{"formula": "hexagonal ScAl3O6", "sg": "P-6m2, No. 187", "case": "fixed ScGa3O6 cell", "xc": "SCAN+rVV10", "calculated direct band gap [eV]": 3.450}